Computed values

* AlN, gallium–nitrogen defect pair (Ga_{Al}–N_{i}), charge -3, C1 but nearly Cs symmetry: HSE06 at r2SCAN's lattice bond length N-Al (the shortest at the defect) 1.785 Å